{"formula": "Ba4O3(OH)2", "sg": "P-3m1", "xc": "DFT (r2SCAN)", "computed electronic band gap [eV]": 2.89}
{"formula": "(10-11) Ba2SrTeO6 surface", "sg": "R-3, no. 148", "xc": "DFT (r2SCAN)", "remark": "perhaps lowered by a distortion", "surface energy σ [J m⁻²]": 1.08}
{"formula": "zinc-blende CdSe", "sg": "F-43m", "observed": "CdSe (wurtzite, P63mc): electronic permittivity = 6.1 (directional average)", "xc": "DFT (r2SCAN)", "electronic part of the relative permittivity at the r²SCAN level": 6.49}
{"formula": "Mn2CrSbO6", "sg": "P21/c, no. 14", "xc": "r2SCAN+U+rVV10", "magnetic moment [μB per atom]": 0.00}
{"formula": "K2Ti4O9", "sg": "C2/m, no. 12", "xc": "DD-r2SCANH", "offset of the lowest direct gap above the band gap computed with DD-r²SCANH [eV]": 0.08}
{"formula": "(0001) hexagonal Ge2Sb2Te5 surface", "xc": "r2SCAN+D4", "ionization potential [eV]": 5.13}
{"formula": "LuCoGa", "sg": "Pnma", "case": "(101) surface", "xc": "DFT (r2SCAN)", "remark": "on (101), next to Co and Lu", "adsorption energy ΔE_ads of NH3 dissociated into neighboring fragments, calculated with r2SCAN [eV]": -2.52}
{"formula": "(001) Cu2MgSiTe4 surface", "sg": "I-42m, no. 121", "xc": "r2SCAN+rVV10", "surface energy σ [J m⁻²]": 0.45}
{"formula": "In24RuAs7Se24", "sg": "P1, no. 1", "xc": "r2SCAN+rVV10", "crystallographic density Dx [g cm⁻³]": 5.53, "decomposition energy (negative if stable) [meV/atom]": 77, "cohesive energy of the solid [eV per atom]": 3.32}
{"formula": "Ag7ZnAu8F32", "sg": "I422", "xc": "PBE0", "enthalpy of formation [eV per atom]": -1.20}
{"formula": "Y3Rh7As4", "sg": "C2/m, no. 12", "xc": "DFT (r2SCAN)", "bulk modulus B0 [GPa]": 163}
{"formula": "LaCuTeSe", "sg": "P21/c, no. 14", "xc": "r2SCAN+rVV10", "bulk modulus B0 [GPa]": 62}